First-principles data

Formula & Case & Functional & Remark & Result \\
\hline
gaseous IrI4 & name: iridium tetraiodide & B2GP-PLYP-D3(BJ)//ωB97X-D3(BJ) & not checked against measurements; probably a little low, as the bonds to iodine come out too short & E(neutral) − E(anion) with both at the neutral equilibrium geometry 3.17 eV \\
sapphire (alumina) & aluminum vacancy complexed with hydrogen at an interstitial site, charge 0, spin 1, about C1 symmetry, nucleus: O with 4 Al at 1.86 to 2.05 Å, 4.7 Å from the atom with the most spin & HSE06 hybrid DFT & the ground state is unsure & ¹⁷O HFC principal value A$_{ii}$ (lowest in magnitude) -3.36 MHz; ¹⁷O A-tensor eigenvalue of intermediate magnitude -3.46 MHz; ¹⁷O principal hyperfine coupling constant (largest in magnitude) -40.0 MHz; core-polarisation term of the isotropic ¹⁷O HFCC 9.99 MHz \\
bare Mo(110) & C atom (in C6H16NSi; bonded to H, N and 2 C; one of 2 alike) of reacted SiH3(NiPr2) (split into C6H16NSi (on Mo) and H (on Mo)), coverage 0.89 per nm² & r2SCAN+rVV10 & other products may be lower & d_C-H 1.09 angstrom; d_C-N 1.47 angstrom; C-C bond distance 1.53 angstrom; perpendicular height above the outermost heavy atom of the adsorbate-free substrate 4.5 angstrom \\
amorphous In-Ga-O with In:Ga = 3:1 & O atom (bonded to 2 In and 1 Ga; to 3 In and 1 Ga without the defect; 2.26 Å from the defect) at an O vacancy (charge 0; the missing O was bonded to 3 In and 1 Ga; nearest metals Ga at 1.5 Å, In at 1.8 Å, In at 2.4 Å, In at 3.3 Å and Ga at 3.3 Å) & LAK on r2SCAN geometries & such values missed their lab check; a learned potential made the glass & ¹⁷O quadrupolar coupling constant C_Q 4.41 MHz \\
Y,F-codoped polar orthorhombic HfO$_{2}$ (Pca2₁) with Y on 3.12% of cation sites and F on 1.56% of anion sites & fully relaxed at zero stress, one Hf$_{31}$YO$_{63}$F special quasirandom structure, uniform switching path that exchanges the polar and spacer layers & DFT (PBEsol) & not checked against measurements; another path to the same state is lower & polarization reversal barrier 93.6 meV per formula unit \\
Li/In co-substituted wurtzite ZnO with cation-site fractions of 8.33% Li and 8.33% In & fully relaxed, single Zn$_{40}$Li$_{4}$In$_{4}$O$_{48}$ SQS & r2SCAN meta-GGA & not checked against measurements & a lattice parameter 3.267 angstrom; cell parameter c 5.190 angstrom \\
gas-phase dissociation Ir(EtCp) → Ir + EtCp & - & B2GP-PLYP-D3(BJ)//ωB97X-D3(BJ) & not checked against measurements; includes a large, rough spin-orbit shift & dissociation energy at 0 K 3.15 eV \\
gas-phase reaction WO2Cl2 → WO2Cl + Cl & - & ωB97M(2)//PBE0-D3(BJ) & - & ΔH$_{r}$(T = 298 K) 447.8 kJ/mol \\